Calculated properties

Within TM, B substituting for C (site 1 of 2) in V4GaC3 [P63/mmc] (16.7% B) is found to have a density of states within about 0.4 eV of the Fermi level of 0.414 states/eV per atom.
Within HSE06, a neutral vacancy on the zinc sublattice (V_Zn) in AgLaZn₂ [Fm3̄m] (32-atom host supercell) is found to have a density of states within about 0.4 eV of the Fermi level of 0.427 states/eV per atom.
Within PBEsol+DMFT, MnSnSb2O8 [Cmmm] (remark: not the ground state) is found to have a largest lasting moment of a d shell in the paramagnet of 4.805 μB and a largest instantaneous moment of a d shell of 4.825 μB.
Within r2SCAN+D3(BJ)-ATM, Ga5Al2N7 [Imm2] is found to have a calculated widest gap near the Fermi level of 2.674 eV and a calculated gap between filled and empty levels of 2.674 eV.
Within HSE06, a cobalt atom occupying a gold lattice site (Co_Au) in Au₂Ba₅O₈ [I4/mmm] (site fraction 1/4) is found to have a calculated gap between filled and empty levels of 2.571 eV, a net spin moment of the cell of 2 μB and a largest spin moment on one atom of 1.856 μB.
Within PBEsol, neutral oxygen at an interstitial site (Oᵢ) in Ca₄CuGa [I422] (24-atom host supercell) is found to have a density of states within about 0.4 eV of the Fermi level of 0.812 states/eV per atom.
Within r²SCAN, AlMg₂Rh₂ (100) [P4/mbm] (9.4 Å thick layer) is found to have a mean distance to the nearest neighbour of 2.511 Å, a distance between the film's outermost nuclei of 8.242 Å and a shortest distance between two atoms of 2.355 Å.
Within AK13, a tellurium atom occupying a phosphorus lattice site (Te_P) (site 3 of 3) in Al₃NP₂ [P4̄m2] (site fraction 1/16) is found to have a calculated widest gap near the Fermi level of 0.787 eV and a calculated gap between filled and empty levels of 0.000 eV.
Within MN15-L, a gold atom occupying a titanium lattice site (Au_Ti) in L12 Pt₃Ti (site fraction 1/8) (remark: doubtful) is found to have a density of states within about 0.4 eV of the Fermi level of 0.395 states/eV per atom.
Within HSE06, a sulfur atom occupying an arsenic lattice site (S_As) (site 2 of 2) in As₂Ba₂Ge [P2₁/c] (site fraction 1/16) (remark: doubtful: it includes the strain energy of another functional's geometry) is found to have a substitution energy of -0.5 eV.
A neutral vacancy on the oxygen sublattice (V_O) (site 3 of 6) in AlGaMgO₄ [Cm] (28-atom host supercell) was studied in r²SCAN, where its calculated widest gap near the Fermi level equals 2.938 eV and its calculated gap between filled and empty levels equals 2.938 eV.
Within PBEsol, a neutral Ni vacancy (14-fold site) in SrNi6P2 [P4/mmm] (36-atom cell) (remark: doubtful) is found to have a net spin moment of the cell of 0.000 μB.
A neutral tungsten-on-titanium antisite defect (W_Ti) (14-fold site) in Ti₃W [Cmcm] (32-atom supercell, W-rich conditions) was studied in r²SCAN, where its formation energy equals 0.3 eV.
B₂Co₂Gd [I4/mmm] was studied in r²SCAN, where its magnetic moment equals 1.4 μB per atom. Experimentally, it has a saturation moment per atom of 1.4 μB (single crystal).
Within r²SCAN, the (001) surface of BaPdIn [C2/m] (11.4 Å film) is found to have a work function of 2.2 eV.
Within LDA, a 2D sheet of AuS₂Sb₂ is found to have a calculated gap between filled and empty levels of 0.000 eV.
Within r²SCAN, a neutral Ni-on-Ru antisite (next to 1 Ni, 5 Ru and 7 Ta) in Ta5Ru6Ni [Immm] (24-atom cell, from the pure elements) is found to have a formation energy of 0.6 eV.
AlGa₂Ru₃ (100) [Cmmm] (6.3 Å thick layer) was studied in AM05, where its work function equals 4.5 eV.
Within PBEsol, a neutral vacancy on the tungsten sublattice (V_W) (site 2 of 3) in Mo₄TaW₅ [P4/mmm] (40-atom host supercell) is found to have a density of states within about 0.4 eV of the Fermi level of 0.572 states/eV per atom.
A (112̄0)-oriented film of FrLuSe₂ (approximately 8 Å thick, indexed in the ordered unit cell, with Tl on the outermost Fr sites) was studied in HSEsol, where its calculated smallest direct gap equals 2.208 eV.
Within r²SCAN, RuTi₂W [P4/mmm] is found to have a lattice constant a of 3.092 Å and a lattice constant c of 6.332 Å.
Within LDA, Bi substituting for Mg (site 3 of 3) in Mg3Cd3S5Se [Pm] (1 in 6) (remark: doubtful: the moment doesn't fit the electron count, so bands are partly filled on this k-mesh) is found to have a net spin moment of the cell of 0.701 μB and a largest spin moment on one atom of 0.205 μB.
Within HISS, Sr2Ag2NiO2Se2 [I4/mmm] (remark: doubtful) is found to have a calculated band gap of 1.3 eV.
Within r2SCAN+D3(BJ), a 2D sheet of MoSSe₃W [Pm] (layer number N = 1) is found to have a cleavage energy of 0.4 J/m².
A cobalt atom occupying a manganese lattice site (Co_Mn) (site 1 of 2) in Mn₂W [P6₃/mmc] (12.5% Co substitution) was studied in HSE06, where its density of states within about 0.4 eV of the Fermi level equals 0.640 states/eV per atom.
F₂Fr₃H [P3̄m1] was studied in HSE06, where its volume equals 31 Å³ per atom.
A neutral Y-on-Al antisite in YZn2Al2 [I4/mmm] (25-atom cell) was studied in r²SCAN, where its density of states within about 0.4 eV of the Fermi level equals 0.334 states/eV per atom.
Within HSE06, Mo₂V₃W₃ (100) [Immm] (7.7 Å thick layer) is found to have a density of states within about 0.2 eV of the Fermi level of 0.714 states/eV per atom.
CdMnPdTi [Pmmm] was studied in PBEsol (remark: doubtful), where its density of states within about 0.4 eV of the Fermi level equals 0.832 states/eV per atom, its spin polarisation near the Fermi level equals -43.34 % and its largest spin moment on one atom equals 2.430 μB.
Within HISS, IrNi₃ (110) [P4/mmm] (11.0 Å thick layer) (remark: doubtful: it includes the strain energy of another functional's geometry) is found to have a surface energy of 0.8 J/m².
Within PBEsol, ZrAuIn [P63mc] is found to have a density of states within about 0.2 eV of the Fermi level of 0.321 states/eV per atom, a shear modulus (Hill average) of 54.08 GPa, a Young's modulus (Hill average) of 139.9 GPa, an elastic constant C11 of 217.7 GPa, an elastic constant C12 of 112.5 GPa and an elastic constant C13 of 71.19 GPa.
Within HSE12s, AlCCr₂ (112̄0) [R3̄m] (8.4 Å thick layer) is found to have a density of states within about 0.2 eV of the Fermi level of 0.242 states/eV per atom, a spin polarisation near the Fermi level of 22.91 % and a largest spin moment on one atom of 3.060 μB.